Simulation summary

crystal & symmetry & system & functional & remark & result & measured \\
\hline
Se$_4$TeZr & P2/m, no. 10 & atomically thin sheet, 1 layer & r2SCAN+D3(BJ) & - & VBM depth below vacuum 5.8 eV & - \\
RbSb & P2$_1$2$_1$2$_1$, no. 19 & - & SCAN0 & - & calculated widest DOS gap near the Fermi level E$_F$ 1.922 eV; calculated electronic gap between occupied and empty levels 1.922 eV & band gap = 0.88 eV \\
La4RuIr & Cmmm & (100) surface, 14.1 Å film & HISS+SOC & - & electron work function 2.6 eV & - \\
C$_2$TcU & Pnma, no. 62 & - & DFT-PBEsol & - & volume per atom 12 A^3/atom & - \\
CsSn2Br5 & Fmmm & neutral Sn vacancy, 32-atom cell & hybrid DFT (HSE06) & - & calculated electronic gap between occupied and empty levels 1.763 eV & - \\
BaZrSiO5 & C2/c & - & DFT (r2SCAN) & - & a-axis length 7.049 Å; cell parameter along the b axis 9.432 Å; unit cell dimension c 7.565 Å & - \\
VFeGa & I4mm & - & MACE-MPA-0 (machine-learned potential) & without LO-TO splitting & ω$_{max}$(Γ) 270 cm-1 & - \\
Cu$_2$Ni$_2$Ru & R$\bar{3}$m, no. 166 & - & DFT (r2SCAN) & - & electronic density of states near the Fermi level (within about 0.2 eV) 0.808 states/eV per atom & - \\
stannite-type copper cadmium tin sulfide & - & Mn substituting for Sn (Mn$_{Sn}$), 1 in 4 & DFT-PBEsol & - & substitution energy 0.2 eV & - \\
MgP$_3$Rh$_4$Y$_2$ & C222, no. 21 & Hf substituting for Y (Hf$_{Y}$), 1 in 6 & DFT (r2SCAN) & - & substitution energy 1.2 eV & - \\
Ga$_3$Pd$_2$Sr & P6/mmm, no. 191 & - & BEEF-vdW & - & electronic density of states near the Fermi level (within about 0.4 eV) 0.485 states/eV per atom & - \\
S$_3$SeTaW & Cm, no. 8 & Sb substituting for Ta (Sb$_{Ta}$), 16.7% Sb & optB88-vdW & - & electronic density of states near the Fermi level (within about 0.4 eV) 0.334 states/eV per atom & - \\